Computed values

formula; space group; method; result
triclinic VWO4; P-1, no. 2; hybrid DFT (HSE06); calculated smallest direct gap 1.27 eV
Ca2CeHfN4; P2/m; hybrid DFT (HSE06); "calculated smallest direct gap 1.82 eV; calculated band gap in the presence of spin-orbit coupling 1.74 eV; calculated direct band gap with SOC 1.79 eV"